Task: estimate the OFR2 result for Y8RuIrSe6 (Immm) (remark: doubtful: it includes the strain energy of another functional's geometry).
Answer: energy of mixing from Y4IrSe3 and Y4RuSe3 in the Cmmm structure 2.231 meV/atom